At the PBEsol+U level, cubic BaSrZnTeO$_{6}$ in F$\bar{4}$3m, #216 (remark: doubtful: the cell and its end members may not have kept one structure) shows a ΔE$_{mix}$ vs. Fm$\bar{3}$m Ba$_{2}$ZnTeO$_{6}$ and Fm$\bar{3}$m Sr$_{2}$ZnTeO$_{6}$ of 8.273 meV per atom.